First-principles data

Al₃PAsSb (P3m1, no. 156) (at 6 gigapascals) was studied in PBE (remark: without LO-TO splitting), where its top zone-centre optical mode equals 442 1/cm.

Within PBE+D3(BJ), AuHO (Aem2) (-0.8% biaxial strain in the (100) plane) is found to have a volume per atom of 13 Å3/atom.

A sheet of WMo₂S₆ (under an in-plane biaxial strain of +0.8%) was studied in rev-vdW-DF2, where its theoretical E_g^dir equals 1.694 eV.

Within GLLB-SC, HfZrI₄Cl₄ (P2, no. 3) (remark: doubtful) is found to have a hole effective mass m_h* harmonically averaged over directions of 1.169 m₀.

In experiments on unstrained AlN (adamantine, P63mc), the band gap is 6.2 eV (300 K). Within HSE06, wurtzite AlN (+1.2% shear deformation between [0001] and [11̄00]) is found to have a theoretical band gap E_g of 5.4 eV.

RuSi₂ (Fm3̄m, no. 225) was studied in PBEsol, where its volume per atom equals 15 Å3/atom.

Within PBE+U, Tl2Ti3MnO9 (C2/m) is found to have a maximum site-projected spin moment of 3.110 μ_B.

RbF (P6₃/mmc, no. 194) was studied in WC, where its lowest Γ-point phonon frequency excluding acoustic modes (imaginary reported as negative) equals 59.13 1/cm.

TaNbW₅Mo (R3m, no. 160) was studied in PBEsol (remark: doubtful), where its average DOS within approximately ±0.2 eV of the Fermi level equals 0.378 states/eV per atom.

Within r²SCAN, In₂GaP₃ (Imm2, no. 44) (-2.4% [001] uniaxial strain) is found to have a maximum distance from Ga to its first-shell neighbors of 2.406 angstrom.

AuGaS₂ (P3m1, no. 156) was studied in TPSS, where its average DOS within approximately ±0.2 eV of the Fermi level equals 0.138 states/eV per atom.

Within LDA, K₂CaC₂O₆ (R3̄m, no. 166) (ε_biax = -1.5% in the (0001) plane) is found to have an effective mass of electrons of 0.92 m₀.